Calculated properties

| Formula | Space group | Case | Functional | Electron-phonon interaction constant λ |
|---|---|---|---|---|
| V3BN | Pnma, #62 | - | linear response in r²SCAN | 0.57 |
| ordered Hf0.5Ti0.5N | R-3m, #166 | - | linear response in r²SCAN | 0.79 |
| TaNb6Al | Pm-3, #200 | - | linear response in r²SCAN | 0.63 |
| TiNb2 | P21/m, #11 | - | linear response in r²SCAN | 1.21 |
| Sc2ZrMo2C5 | R3m, #160 | - | linear response in PBEsol | 1.42 |
| LiN2 | R-3m, #166 | spin-orbit: if heavy | linear response in r²SCAN | 0.59 |
| In2AlS4 | Fd-3m, #227 | spin-orbit: if heavy | linear response in r²SCAN | 0.39 |
| SrMg2Ag4 | I4/mmm | - | linear response in r²SCAN | 0.28 |
| LaZn2 | Imma | - | linear response in r²SCAN | 0.99 |
| Ti2NbWC4 | P63/mmc, #194 | - | linear response in r²SCAN | 0.57 |
| SrGaSn | P3m1, #156 | - | linear response in PBEsol | 0.92 |
| TiMoC2 | I41/amd, #141 | - | linear response in PBEsol | 1.26 |
| Y2Zr2N3 | C2/m, #12 | - | linear response in r²SCAN | 0.39 |
| Zr3ON | R-3, #148 | - | linear response in r²SCAN | 0.64 |
| TiVTc2 | Fm-3m | - | linear response in PBEsol | 0.41 |
| ordered In0.5Ga0.5Pb | P2/c, #13 | - | linear response in PBEsol | 1.24 |
| Mo3Al2Ge4 | C222 | - | linear response in r²SCAN | 0.42 |
| Mo2AlSi3 | P3112, #151 | spin-orbit: if heavy | linear response in r²SCAN | 0.21 |
| Ag3GaAl5 | P3m1, #156 | spin-orbit: if heavy | linear response in r²SCAN | 0.49 |
| ScZrN2 | R-3m, #166 | - | linear response in r²SCAN | 0.51 |
| Nb2SiC | P63/mmc | spin-orbit: if heavy | linear response in r²SCAN | 0.36 |
| Mo4ReSi3 | I4/mcm, #140 | - | linear response in r²SCAN | 0.77 |
| Mg3B4O | R-3m, #166 | spin-orbit: if heavy | linear response in r²SCAN | 0.71 |
| Zr2TaNb6Pb | P4/mmm, #123 | - | linear response in r²SCAN | 1.20 |
| Ti4SiC3 | R-3m, #166 | - | linear response in r²SCAN | 0.25 |
| BaTiNb2N4 | P4/nmm, #129 | spin-orbit: if heavy | linear response in r²SCAN | 0.61 |
| Sc2B2C | R-3m | spin-orbit: if heavy | linear response in r²SCAN | 0.37 |
| ScNb5C6 | P4/mmm, #123 | spin-orbit: if heavy | linear response in r²SCAN | 0.96 |
| Li3BO | R-3m, #166 | - | linear response in PBEsol | 0.47 |
| Zr2Nb12N | P4mm | spin-orbit: if heavy | linear response in r²SCAN | 1.37 |
| Mg3B5C | Cmmm, #65 | - | linear response in r²SCAN | 0.42 |
| ScB | R-3m, #166 | spin-orbit: if heavy | linear response in r²SCAN | 0.30 |